Simulation summary

Calculations on AgScSe₂ in R-3m with GW (G0W0@r²SCAN) yield a theoretical band gap of 2.20 eV.
Calculations on alpha-B₆O with DFT (PBE) yield a total magnetic moment per atom of 0.00 μB/atom.